Computed values

1. Ca3Ni2Zn4 in C2/m: r2SCAN volume per atom 19.8 A^3/atom
2. tetragonal V4CoIr4 in I4/mmm, no. 139: r2SCAN magnetic moment 0.00 μ_B/atom
3. orthorhombic BaAg2Zn3 in Cmcm, no. 63: r2SCAN Fermi-level DOS projected onto Ba 5d orbitals (per eV per Ba atom) 0.91, Fermi-level DOS projected onto Ag 4d orbitals (per eV per Ag atom) 0.041, Fermi-level DOS projected onto Zn 3d orbitals (per eV per Zn atom) 0.006
4. Th6Cd23 in Fm-3m: r2SCAN μ_0M_s 0.036 T, electron spin polarisation at ε_F -12 %
5. Th2Pd in I4/mcm: r2SCAN Fermi-level density of states g(E_F) in the presence of SOC 0.98 per eV per atom
6. triclinic MgFeV(P2O7)2 in P1, no. 1: r2SCAN+U elastic modulus c24 -5.8 GPa, elastic modulus c25 5.2 GPa, elastic modulus c26 9.7 GPa, elastic modulus c34 3.3 GPa, elastic modulus c35 5.2 GPa, elastic modulus c36 23.0 GPa
7. cubic Mo3PdPtN in P213, no. 198: r2SCAN ε_1 at 633 nm 0.30, imaginary part of the relative permittivity at 633 nm 43
8. Tl3Bi2MnTe6 in C2/m: r2SCAN+rVV10 Fermi-level density of states g(E_F) in the presence of SOC 0.34 per eV per atom
9. cubic VMo3 in Fm-3m, no. 225: r2SCAN interband imaginary permittivity ε″ at 3 eV 23, interband imaginary permittivity ε″ at 5 eV 16
10. orthorhombic La3Rh4Ge4 in Immm, no. 71: r2SCAN (remark: metallic, and in good metals electrons carry most of the heat) B/G ratio 2.75, longitudinal wave speed c_L 4.62 km s⁻¹, shear wave velocity 2.29 km s⁻¹, mean sound speed 2.57 km s⁻¹, characteristic Debye temperature Θ 279 K, κ_ph,min 0.68 W/(m·K)
11. CaRuIrAs2 in I-4m2: r2SCAN L* 73, color coordinate a* 3, CIE b* 1, C*_ab 3
12. rhombohedral Co3AuSb12 in R-3, no. 148: r2SCAN+rVV10 μ_0M_s 0.030 T, electron spin polarisation at ε_F 8 %
13. rhombohedral Li4AmAs2 in R-3m, no. 166: r2SCAN mean net atomic charge of Li from Bader analysis 0.85 e, mean net atomic charge of Am from Bader analysis 1.22 e, mean net atomic charge of As from Bader analysis -2.31 e
14. orthorhombic Sr2SiS4 in Pnma, no. 62: r2SCAN energy above the ground-state hull 46 meV atom⁻¹, cohesive energy of the solid 4.64 eV per atom, calculated density 3.22 g/cm3; vs expt.: Sr2SiS4 (monoclinic, P21/m): density = 3.23 g/cm³ (X-ray density)
15. PtPb4 in P4/nbm: r2SCAN free-carrier plasma energy without interband screening 4.81 eV, minimum principal-axis bare plasma energy ħω_p,min 4.68 eV, −ε′/ε″ (633 nm) 0.78, percentage of solar radiation absorbed by an opaque slab 29 %, visible light transmittance of a 10 nm film 24 %, average interband contribution to Im(ε) in the 800–2500 nm range 59
16. monoclinic Cs4CuP2Cl12 in C2/m, no. 12: HSE06 computed min. direct gap 2.24 eV